| compound | symmetry | case | functional | result |
|---|---|---|---|---|
| monoclinic BiSbTe3 | P2/m | Zn(i) | r2SCAN+rVV10, against HSE06's band edges | donor ionization energy ΔED from the conduction band edge 0.25 eV; ionization energy of the deepest defect level, measured from the nearer band edge 0.25 eV |
| cubic OsHf | Pm-3m | - | DFT-r2SCAN | modulus of rigidity 131 GPa; Young's modulus of elasticity 332 GPa |
| cubic GaAg2Sc | Fm-3m | - | DFT-r2SCAN | magnetization M 0.0 Bohr magnetons per atom |
| monoclinic Ti6Ba2O13 | C2/m | - | DFT-r2SCAN | largest atomic magnetic moment 0.28 μ_B; μ0M 0.00 T; lowest energy among non-FM spin configurations, referenced to FM -13 meV per magnetic atom |